Computed values

r2SCAN-D4//ωB97X-D3(BJ) predicts that the gas-phase dissociative ionization e⁻ + SiH3(CH2Ph) → SiH3 + CH2Ph⁺ + 2 e⁻ (remark: not checked against measurements) has a minimum energy thermochemically required for the reaction at 0 K of 10.20 eV.

RPBE on rescaled PBEsol geometries predicts that a free-standing 2.97 nm thick (0001) film of Co in P63/mmc (15 atomic layers) (remark: not checked against measurements) has a per-atom excess energy E_exc vs. bulk (0 K) of 0.085 eV per atom and an excess energy per unit nominal surface area at 0 K of 1.87 J m-2.

DFT-PBEsol predicts that the ledge along [11̄0] on the (110)-oriented surface of MoSi₂ (C11b structure, unreconstructed, one layer high, from the vicinal (1 1 -1) surface with terraces 7.8 Å wide, lowest-energy edge termination in PBEsol at midway chemical potentials, whose least coordinated atom is Si with 5 neighbours, with 1 more Si atom per period than the crystal and its terraces would have, mean over the Si atoms with 8 neighbours within 3.13 Å) has a displacement Δz from the ideal bulk site along the outward normal of the vicinal surface of -0.01 Å and an average relative bond-length change Δd/d_bulk of -0.2 %.

DFT-r2SCAN gives Sn-substituted HfO₂ with the tetragonal P42/nmc structure and an Sn cation fraction of 3.12% (fully relaxed, single Hf₃₁SnO₆₄ SQS) (remark: not checked against measurements; the atoms moved further after the cell was relaxed, which leaves some stress) a shortest edge length of the pseudo-cubic unit cell of 5.060 Å, an intermediate pseudocubic lattice parameter of 5.060 Å and a longest pseudocubic lattice constant of 5.214 Å.

r2SCAN-D4//ωB97X-D3(BJ) predicts that gaseous OsMe3 (name: trimethylosmium) (remark: not checked against measurements) has an ionization energy without geometry relaxation of 7.04 eV, an IP_ad of 6.96 eV, a vertical electron affinity of 0.66 eV, an electron affinity E(optimized neutral) − E(optimized anion) of 0.73 eV and an anion vertical detachment energy of 0.71 eV.

HSE06 (relaxed in HSE06) + transition-state theory with r2SCAN prefactors gives interstitial hydrogen in amorphous gallium zinc oxide (Ga:Zn = 1:5) (150-atom supercell, sample 2) (remark: a learned potential made the glass; the activation energy is too high, to judge by measurements) a log10 of the defect diffusion coefficient in cm²/s at 100 °C, with the Fermi level at the CBM and trapping at charge -1 of -18.3, a log10 of the defect diffusion coefficient in cm²/s at 200 °C, with the Fermi level at the CBM and trapping at charge -1 of -14.7, a log10 of the defect diffusion coefficient in cm²/s at 300 °C, with the Fermi level at the CBM and trapping at charge -1 of -12.4 and a log10 of the defect diffusion coefficient in cm²/s at 400 °C, with the Fermi level at the CBM and trapping at charge -1 of -10.7.

r2SCAN with HSE06 band edges predicts that a Ta_Ga center in α-GaN (remark: a further charge may be stable) has a maximum stable charge state of 2 e and a lowest stable charge state of 0.00 e.

RPBE//r2SCAN+rVV10 predicts that the etch step (*O)3Si(SH) + HCl(g) → (*O)2SiCl(SH) + *OH (HCl breaking the Si-O back bond) on α-cristobalite SiO₂(101) slab terminated by 4.9 single Si–OH groups per nm² of surface (in-plane cell area of 1.63 nm²) (remark: not checked against measurements) has a pre-reaction adsorption energy (negative = favorable) of -0.14 eV, a reaction energy ΔE_r (product relative to isolated reactants) of 1.32 eV and a relative energy of the product at the best site found (separated reactants as zero) of 0.51 eV.

ωB97X-D3(BJ) predicts that gaseous GaOI⁺ (doublet, cation of: iodooxogallium) has a harmonic vibrational frequency of mode 1 of 4 (ascending order) of 120 1/cm, a harmonic vibrational frequency of mode 2 of 4 (ascending order) of 125 1/cm, a harmonic vibrational frequency of mode 3 of 4 (ascending order) of 300 1/cm and a harmonic vibrational frequency of mode 4 of 4 (ascending order) of 765 1/cm.

r2SCAN+rVV10 gives Al₀.₆₇Sc₀.₃₃N (wurtzite), La content 16.7% of cation sites ((0001) film, ε_xx = ε_yy = 0%, single SQS cell (Al₂₄Sc₁₆La₈N₄₈), single ferroelectric domain) an electronic (clamped-ion) part of the piezoelectric coefficient e33 of -0.60 C/m², an internal-strain contribution to the piezoelectric constant e33 of 2.69 C/m² and a clamped-ion C33 of 325 GPa.

LAK on r2SCAN geometries predicts that an H atom (neighbours Zn at 1.68 Å (which has 4 O), Zn at 1.88 Å (4 O), Zn at 2.06 Å (4 O); nearest O at 2.52 and 2.55 Å) at interstitial H (charge -1; as H on metal; nearest metals Zn at 1.7 Å, Zn at 1.9 Å, Zn at 2.1 Å, Ga at 2.7 Å and Zn at 2.7 Å) in a-InGaZnO₄ (low density, 5.53 g/cc) (remark: such values missed their lab check, which had only other elements; a learned potential made the glass; usually not the lowest form at this charge) has a ²H NMR quadrupolar coupling parameter C_Q of 0.041 MHz and a η (EFG) of 0.70.

LAK on r2SCAN geometries gives an O atom (bonded to 1 Ga and 3 Zn; 2.81 Å from the defect) at interstitial H (charge -1; as a hydroxyl; nearest metals Ga at 2.4 Å, Zn at 2.5 Å, Zn at 2.6 Å, Ga at 2.8 Å and Ga at 3.0 Å) in amorphous oxide with a metal composition of In:Ga:Zn = 1:1:4 (remark: such values missed their lab check; a learned potential made the glass; it may ionize in a larger cell; metals trap two of the electrons, and in HSE06 such forms are almost never as stable as charge +1) a NQCC C_Q for ¹⁷O of 2.22 MHz.